Computed values

Formula  Space group  Theory  ΔE_f [eV atom⁻¹]  observed
AgBr (silver bromide)  P63/mmc  r²SCAN+rVV10  -0.43  AgBr (Fm-3m): formation enthalpy -100.4 kJ/mol (298.15 K)
BaYO4B  P-62m  DFT (r2SCAN)  -3.30  -
W4H3  I-43d  DFT (r2SCAN)  0.39  -
Ru2Mg4O9  P-3c1  DFT (r2SCAN)  -2.10  -
PbRhO3  Pnma  DFT (PBEsol)  -0.86  -
Sc2CaSrO5  P212121  DFT (r2SCAN)  -3.48  -
Ga5BaSi3  C2/m  DFT (r2SCAN)  -0.23  -
Hf2Sn4Nb2O13  C2  DFT (r2SCAN)  -2.51  -